* Ni₄Au₃ (I4/mmm): GGA-PBEsol transverse speed of sound in a polycrystal 1.780 km/s, elastic Debye temperature 253.0 K
* Zr₂Pd₉Zn (P4/mmm), point defect Ta(Zr), 1/4 substitution: r²SCAN substitution energy 1.24 eV
* Cu2TeBr6 (R-3): PET-MAD-S 1.6+D3(BJ) (machine-learned potential) elastic constant C44 4.97 GPa, Poisson's ratio (Hill average) 0.282
* Li₂YO₆I (R-3): HSE volume 11.5 Å³ per atom
* Nb₄AuZnC₂ (P-6m2), neutral point defect Nb(Au), 32-atom simulation cell: r²SCAN mean outward shift of the defect site's first shell of neighbours -0.003 Å, largest shift of a host atom 0.056 Å
* VZn₃Pt₅ (Imm2): GGA-PBEsol volume 14.3 Å³ per atom
* Hf5ZrMnZn5 (Imm2): SevenNet-0 (machine-learned potential) bulk modulus 115 GPa
* Hf₂VN₂ (C2/m): SevenNet-0 (machine-learned potential) energy of formation -1.29 eV per atom
* In2SnO5 (Cmcm), (001) surface, 5.2 Å film: HSE surface energy 1.31 J/m²
* (110) WIr₂Ga surface (P4/mmm), film thickness 8.0 Å: HSE density of states within about 0.2 eV of the Fermi level 0.513 states/eV per atom
* Sc₂InS₄ (I4₁/amd), point defect Se(S), 1/16 substitution: r²SCAN substitution energy 0.40 eV
* In4AlN3P2 (R3m), (11-20) surface, 7.3 Å film: r²SCAN mean distance to the nearest neighbour 2.153 Å, distance between the film's outermost nuclei 7.031 Å, shortest distance between two atoms 1.806 Å